First-principles data

GGA-PBEsol run on orthorhombic K2S3 in No. 36, (100) surface plane, 10.7 Å thick film finished: electron affinity (EA) = 3.3 eV
r2SCAN meta-GGA run on half-Heusler ScNiSb, (110) surface plane, 14.9 Å thick film finished: electron affinity (EA) = 3.8 eV
optB88-vdW run on hexagonal Al2CO in No. 187, (11-20) surface plane, 8.6 Å thick film finished: electron affinity (EA) = 3.1 eV
optB88-vdW run on In4GaSb5 in I-4m2, (100) surface, 7.0 Å film finished: electron affinity (EA) = 4.5 eV